Crystal	Space group	System	Theory	Remark	Axial hyperfine parameter b of ⁹¹Zr (defined by A∥ = a + 2b) [MHz]
ordered Hf0.5Zr0.5O2	Pc, no. 7	N–W complex (N_O–W_Hf), polar orthorhombic phase, Hf and Zr in alternate (001) planes, charge -1, spin 1, on the O site with 2 Hf and 2 Zr at a mean 2.19 Å, about C1 symmetry, nucleus: Zr with 7 O at 2.04 to 2.25 Å, 3.44 Å from the atom with the most spin	PBEsol on HSE06 geometries	hardly checked against measurements for such a metal; the isotropic part lacks core polarization	-0.23